Calculated properties

formula & method & remark & enthalpy of bond dissociation at 298 K [kJ mol⁻¹] \\
\hline
the gas-phase reaction SrMe2 → SrMe + Me & CCSD(T)//PBE0-D3(BJ) & not checked against measurements & 191.9 \\